tetragonal MgTaAg6 in P4/mmm, using the MgTaPd6 cell parameters
functional: HSE06
calculated E_g: 0.00 eV

orthorhombic Hg2SnSTeSe in Cmcm
functional: HSE06
calculated E_g: 0.00 eV

tetragonal IrAg6 in I4/mmm
functional: HSE06
calculated E_g: 0.00 eV

trigonal Ti3Pt2NiSi3 in P3m1, +1% [11-20] uniaxial strain
functional: HSE06
calculated E_g: 1.32 eV

wurtzite CdS in P6_3mc, initialized in the wurtzite phase
functional: GW (G₀W₀@PBE)
calculated E_g: 1.96 eV
experiment: band gap 2.5 eV (wurtzite)

Cd3Hg2ZnTe6 in P3m1
functional: Hartree-Fock
calculated E_g: 6.37 eV

cubic ordered Cd0.75Zn0.25S in P-43m
functional: SCAN
calculated E_g: 1.67 eV

monoclinic BeZnHgSe3 in Cm
functional: PBEsol
calculated E_g: 0.82 eV